- A-type lanthana, Zn_La center, total spin moment of 1 μB in the 0 charge state and 0 μB in the -1 charge state: HISS (remark: the same atoms are lower as another defect; such barriers missed their lab check, and real ones can be far lower) classical thermal barrier for electron capture from the 1D configuration-coordinate model, starting charge state 0 2.41 eV, ΔEb for e⁻ capture (Marcus), initial charge state 0 2.37 eV
- N(Si)2 dangling-bond defect near the Si(001)/Si3N4 interface, in the amorphous Si3N4, 4.1 Å away from interface 2: HSE (remark: one site in one model; shallow levels aren't counted) most stable charge state over the full Si bandgap -1 e